Computed values

[DFT (PBEsol)] α-cristobalite SiO2(101) slab bearing 4.9 single silanols (≡Si-OH) per square nanometer of surface, band of the antisymmetric Ir-C stretch of CH bonded to two C and Ir (mixed with the rock of CH2 bonded to two C; the lower in wavenumber of 2 such; one mode per cell) at the reacting site after the step O-H* + Ir(EtCp)(cod) → O-Ir(cod)* + EtCpH (cod = 1,5-cyclooctadiene), cell area 1.6 nm² (remark: not checked against measurements; another conformer than in r2SCAN+rVV10; the product may have lower forms): infrared band strength per cell for out-of-plane polarisation = 0.1 km/mol